First-principles data

rev-vdW-DF2 predicts that the elementary step NH$_2$* → NH* + H* on the Ru/Si-terminated (110) surface of RuSi in the CsCl structure type has a N–H distance in the transition state, breaking bond of 1.40 Å, a transition-state imaginary-mode wavenumber with immobile slab atoms, sign dropped of 1145 1/cm, a q$_{Bader}$(ads) at the TS of -0.87 e and a ZPE correction to E$_a$,fwd of -0.17 eV.
rev-vdW-DF2 gives the reaction Ta(CH3O)3(NH2)* → Ta(CH3OH)(CH3O)2(NH)* on N-terminated ε-TaN(10-11) a N–H distance in the transition state, breaking bond of 1.38 Å, a d(O–H) at the transition state for the incipient bond of 1.16 Å, a transition-state imaginary-mode wavenumber with immobile slab atoms, sign dropped of 1003 1/cm, a q$_{Bader}$(ads) at the TS of -0.11 e and a ZPE correction to E$_a$,fwd of -0.15 eV.
rev-vdW-DF2 predicts that the surface reaction NH$_3$* + O* ⟶ NH$_2$* + OH* on the Mo(321) slab has a N–H distance in the transition state, breaking bond of 1.37 Å, a d(H–O) at the transition state for the incipient bond of 1.25 Å, a transition-state imaginary-mode wavenumber with immobile slab atoms, sign dropped of 1423 1/cm, a q$_{Bader}$(ads) at the TS of -1.06 e and a ZPE correction to E$_a$,fwd of -0.14 eV.
rev-vdW-DF2 gives the reaction Ti(N(CH3)2)3(NH2)(Cp)* → Ti(HN(CH3)2)(N(CH3)2)2Cp(NH)* on N/Ti-terminated TiN(100) (remark: further bonds break past the saddle) a N–H distance in the transition state, breaking bond of 1.20 Å, a d(N–H) at the transition state for the incipient bond of 1.38 Å, a transition-state imaginary-mode wavenumber with immobile slab atoms, sign dropped of 746 1/cm, a q$_{Bader}$(ads) at the TS of -0.57 e and a ZPE correction to E$_a$,fwd of -0.23 eV.
rev-vdW-DF2 gives N$_2$H$_4$* → NH$_2$NH* + H* on EtCp-precovered Ru(0001) (1.3 EtCp/nm²) (slab area 1.59 × 10⁻¹⁴ cm² per cell) a N–H distance in the transition state, breaking bond of 1.51 Å, a transition-state imaginary-mode wavenumber with immobile slab atoms, sign dropped of 1202 1/cm, a q$_{Bader}$(ads) at the TS of -0.20 e and a ZPE correction to E$_a$,fwd of -0.26 eV.
rev-vdW-DF2 predicts that the reaction CH2CNH* → CH2CN* + H* on Ni-terminated δ-Ni2Si(100) (axes b < a < c) has a N–H distance in the transition state, breaking bond of 1.29 Å, a transition-state imaginary-mode wavenumber with immobile slab atoms, sign dropped of 927 1/cm, a q$_{Bader}$(ads) at the TS of -0.16 e and a ZPE correction to E$_a$,fwd of -0.21 eV.
rev-vdW-DF2 gives the reaction Mo(NH2)(CO)2* → Mo(NH)(CO)2* + H* on Mo/N-terminated β-Mo2N(001) a N–H distance in the transition state, breaking bond of 1.33 Å, a transition-state imaginary-mode wavenumber with immobile slab atoms, sign dropped of 1113 1/cm, a q$_{Bader}$(ads) at the TS of -1.81 e and a ZPE correction to E$_a$,fwd of -0.18 eV.
rev-vdW-DF2 predicts that the elementary step CH$_2$NH* → CH$_2$N* + H* at the Al/Ir-terminated (110) surface of IrAl has a N–H distance in the transition state, breaking bond of 1.35 Å, a transition-state imaginary-mode wavenumber with immobile slab atoms, sign dropped of 1508 1/cm, a q$_{Bader}$(ads) at the TS of -0.81 e and a ZPE correction to E$_a$,fwd of -0.20 eV.
rev-vdW-DF2 gives the reaction NH* + O* → OH* + N* on Si-terminated TaSi2(10-12) a N–H distance in the transition state, breaking bond of 1.40 Å, a d(H–O) at the transition state for the incipient bond of 1.17 Å, a transition-state imaginary-mode wavenumber with immobile slab atoms, sign dropped of 1214 1/cm, a q$_{Bader}$(ads) at the TS of -2.59 e and a ZPE correction to E$_a$,fwd of -0.13 eV.
rev-vdW-DF2 gives the reaction CHNH* → HCN* + H* on Hf/N-terminated HfN(100) (remark: the program warned about an electronic state) a N–H distance in the transition state, breaking bond of 1.38 Å, a transition-state imaginary-mode wavenumber with immobile slab atoms, sign dropped of 1083 1/cm, a q$_{Bader}$(ads) at the TS of -1.30 e and a ZPE correction to E$_a$,fwd of -0.18 eV.
rev-vdW-DF2 gives splitting of chemisorbed CHNH$_2$ into adsorbed CHNH and a hydrogen adatom on Si-terminated C54-type TiSi$_2$(111) a N–H distance in the transition state, breaking bond of 1.31 Å, a transition-state imaginary-mode wavenumber with immobile slab atoms, sign dropped of 1057 1/cm, a q$_{Bader}$(ads) at the TS of -1.44 e and a ZPE correction to E$_a$,fwd of -0.18 eV.
rev-vdW-DF2 predicts that the reaction N2H4* → NH2NH* + H* on Rh(111) precovered with 4.0 NH per nm² (1.01 nm² cell) has a N–H distance in the transition state, breaking bond of 1.53 Å, a transition-state imaginary-mode wavenumber with immobile slab atoms, sign dropped of 812 1/cm, a q$_{Bader}$(ads) at the TS of -0.02 e and a ZPE correction to E$_a$,fwd of -0.21 eV.